DFT results

Task: estimate the r²SCAN result for Au5 In1 Pd4 (P-1, no. 2).
Answer: volume 16.6 Å³/atom

Q: What does r²SCAN give for Hf1 Zn8 (I4/mmm, no. 139)?
A: The states at Fermi level with spin-orbit coupling is 0.31 per eV per atom and the cohesive energy with spin-orbit coupling is 2.05 eV/atom.